Calculated properties

## InGaZnO4 (R3m) with Ti on 25% of the Zn sites (3.1×10²¹ cm⁻³), crystal with Ga and Zn in separate layers, periodic array of neutral dopants, at the undoped r2SCAN lattice, site symmetry m, no spin-orbit coupling
TASK on r2SCAN geometries results
remark: not checked against measurements; another form is close in energy, and other methods may prefer it; dopant states pin the Fermi level, so the carrier count is an estimate; the valence band edge is ill-defined
mean energy of the third-lowest majority-spin Ti d level in the conduction band above the valence band edge: 4.45 eV
bottom of the third-lowest majority-spin Ti d level in the conduction band (above the valence band edge): 4.32 eV
top of the third-lowest majority-spin Ti d level in the conduction band (above the valence band edge): 4.58 eV
third-lowest majority-spin Ti-d level occupancy in the conduction band: 5 %
share on Ti of the third-lowest majority-spin Ti d level in the conduction band: 81 %